crystal	case	method	remark	BE(Hf 4f7/2) relative to E_vac of the surface prior to adsorption (single-line experimental calibration) [eV]
bare m-HfO2(001) surface	surface Hf atom (bonded to 6 O; 0.8 Å below the adsorbate-free surface's top heavy atom) beside intact adsorbed AlMe2(OiPr), adsorbate coverage of 0.95 per nm²	PBEsol ΔSCF on r2SCAN+rVV10 geometries	its lab check passed, but had no case like this; the surface is metastable, as it has a lower form; its calibration, in a metal, may not carry over; at best metastable, as a reacted form is lower; a bond of the surface opens; less sure for a transition metal in a compound	21.75